[transition-state theory on r2SCAN+rVV10] P2O5-SiO2 glass with an atomic ratio Si:P of 8:1 (model composition Si32P4O74), reaction P-O + H2 → P-H + H-O of one molecule with one P-O bond, one bond chosen as representative, 1.59 Å long, coordination 4 O at the attacked P and 2 P at the leaving O, angle at that O 133° (remark: not checked against measurements; the glass is a bond-switching model; may be several orders of magnitude too high; the highest of 2 saddles; the H passes by way of another atom; a higher saddle may lie on the way; no tunnelling or back reaction): log10 rate coefficient (s⁻¹, molecule already at the bond, 25 °C) = -30.3, decadic logarithm of the rate in s⁻¹, normalised per bond, with the dissolved molecules in equilibrium with 1 bar of gas at 25 °C = -34.4
[HSE06 on r2SCAN+rVV10 geometries] 4-layer MoS2 slab with an AbA-CaC-AcA-CbC stacking sequence, anion positions in capital letters, lowest atomic plane first (remark: not checked against measurements): absolute Γ-point VBM position (referenced to the vacuum above) = -5.826 eV, contribution of layer 1 from the bottom to the valence band maximum = 12 %, contribution of layer 2 from the bottom to the valence band maximum = 38 %, contribution of layer 3 from the bottom to the valence band maximum = 38 %, contribution of layer 4 from the bottom to the valence band maximum = 12 %, E_C(K) − E_vac,top = -4.268 eV
[HSE06] Cl in place of O in the a-HfO2 stack between TiN(001) electrodes, with an added 5.2 O/nm², interface #1, 2.3 Å from the electrode's outermost atomic layer, first shell of 1 Hf and 1 Ti, 8.6×10¹³/cm² (remark: one site in one model): number of electrons transferred from the defect to the electrode (Bader) = 0.36, Bader partial charge of Cl = -0.70 e
[r2SCAN with HSE06 band edges] t-zirconium(IV) oxide, F_O (remark: the host's gap may be too narrow; the carriers probably lie mostly on the host's atoms; this method missed its lab check): transition level (+1/−1) above E_v = 5.36 eV, transition level (+1/−1) below E_c = 0.35 eV
[LC-ωPBE-D3(BJ)/SMD//B3LYP-D4] aqueous cleavage of the Si-O bond of Si(OH)-O at a corner of the cage Si4O6, whose other corners bear H (a cluster model of SiO2) by HF2⁻, 3 additional explicit water molecules, 1 M etchant, associative mechanism (remark: this method missed its lab check): Gibbs free energy barrier at 25 °C (largest rise from the reactants or any preceding minimum) = 38.9 kJ/mol, log10 k (Eyring, per bond, k in s⁻¹, 25 °C, 1 M etchant) = 6.0
[r2SCAN+rVV10] polar orthorhombic ZrO2 (No. 29) with 3.12% of the anions replaced by N and 1.56% of the O sites vacant to balance charge, (001) thin film biaxially strained by 0%, Zr32O61N2 simulation cell: mean Bader charge on Zr atoms = 2.67 e, mean Bader charge on O atoms = -1.35 e, mean Bader charge on N atoms = -1.69 e
[r2SCAN] amorphous GaZnO_x (Ga/Zn = 1/2), O atom (bonded to 1 Ga and 3 Zn; 3.59 Å from the defect) at an O vacancy holding two H (charge +2; as one H on metal and a hydroxyl; the missing O was bonded to 1 Ga and 3 Zn; nearest metals Ga at 1.9 Å, Zn at 1.9 Å, Zn at 2.1 Å, Zn at 2.8 Å and Zn at 3.3 Å) (remark: not checked against measurements; a learned potential made the glass; without the cell's charged background, about 0.2 eV higher per unit of positive charge; with the core hole its sign may differ): O 1s binding energy shift without final-state effects, relative to the O average in the defect-free film = 0.13 eV, initial-state oxygen 1s core-electron binding energy minus that of the same atom without the defect = -0.11 eV
[LC-ωPBE-D3(BJ)/SMD//B3LYP-D4] Si-H scission by F⁻ (aq., SiH(SiH3)2-H cluster for Si), no further explicit waters, etchant at 1 mol/L (remark: this method missed its lab check; with so few waters the separated reactants lie too high, so the etchant seems too reactive): ΔG of the reactant complex vs. separated reactants (25 °C) = 17.6 kJ/mol, product-complex free energy at 25 °C, referenced to the free reactants = 75.8 kJ/mol
[LAK on r2SCAN geometries] non-crystalline In–Ga–Zn oxide with [In]:[Ga]:[Zn] = 1:3:2, O atom (bonded to 3 Ga at 1.84 to 1.89 Å), melt-quench model no. 5, without defects (remark: such values missed their lab check; a learned potential made the glass): oxygen-17 quadrupolar coupling C_Q = 4.96 MHz
[optB88-vdW on rev-vdW-DF2 geometries] bare Ru(0001) substrate, ordered monolayer of the carboxylic acid C12H24O3 (R-COOH → RCOO* + ½ H2, R = 11-hydroxyundecyl), 4.54 molecules/nm², 2 per cell (remark: not checked against measurements): ΔE_rxn per molecule (vs uncoated surface + gas, negative if favourable) = -2.73 eV
[r2SCAN+rVV10 on r2SCAN geometries] SiO2 (amorphous, 1.4 free OH/nm²), one impact of a neutral 5 eV H atom, incident along the normal, on a line that passes 0.34 Å from O 0.6 Å below the top and 1.46 Å from Si 1.2 Å below the top, slab at 0 K, at the moment of the greatest force on the projectile (remark: not checked against measurements; one trajectory, not a mean; a learned potential made the glass): E_pot − E_pot(slab at rest, projectile at ∞) = 3.73 eV
[HSE06] hafnon (hafnium(IV) silicate), N_O, charge +2, spin 1/2, about C1 symmetry, nucleus: Si with 3 O at 1.59 to 1.60 Å and 1 N at 1.84 Å, 1.84 Å from the atom with the most spin (remark: a lower, rearranged state exists): Voronoi atomic spin population ρ = 0.000 electrons, PAW-sphere s spin population of the atom = -0.003 electrons, local p-channel spin population (PAW-sphere projection) = -0.007 electrons, atomic d spin population ρ_d (PAW sphere) = 0.002 electrons
[ωB97M-V//r2SCAN+rVV10 with a CCSD(T) cluster correction] hydrogen-terminated Si(001)-2×1 surface, reaction H* + H* → H2(g) (recombinative desorption) at the two atoms of one dimer (Si-H and Ge-H), slab model with a 2.36 nm² lateral cell (remark: not checked against measurements; other bonds change too; the surface rearranged as it relaxed): overall reaction energy, products separated = 1.92 eV, energy change of reaction up to the adsorbed products = 1.86 eV, energy cost of desorbing the gaseous product from the surface = 0.06 eV
[HSE06 ΔSCF on r2SCAN geometries] baddeleyite-type hafnium(IV) oxide, v_O, charge 0, on the O site with 4 Hf at 2.14 to 2.25 Å, atom: Hf with 6 O at 2.04 to 2.23 Å, 2.1 Å from the defect (remark: such values missed their lab check, which had only other elements; the frozen core may make Hf's shifts 10 to 20% too large): Hf 4f binding energy shift with respect to the pristine bulk = -0.72 eV
[r2SCAN+rVV10] β-Si3N4(0001) surface terminated with 6.0 Si-H and 6.0 NH groups per nm², HfCl4 adsorbed, 1.50 nm² of surface per supercell (remark: not checked against measurements): adsorption energy for molecular (undissociated) adsorption, negative if favourable = -0.66 eV
[optB88-vdW//rev-vdW-DF2] surface step cyclo[CH2CH2CH2CH2CH2]* → cyclo[CH2CH2CH2CH2CH]* + H* on the Si-terminated C54-TiSi2(111) surface (remark: not checked against measurements): ΔE_rxn (species adsorbed separately) = 0.16 eV